Calculated properties

O vacancy near the interface, SiO2 on Si3N4, distance from interface 1 into the amorphous Si3N4: 0.2 Å; HSE06 (remark: one site in one model; a metastable level; the glass itself may hold the carrier; the defect moves or rebonds away from this site; this method missed its lab check); defect level (+2/+1) above E_V of a-Si3N4: 0.42 eV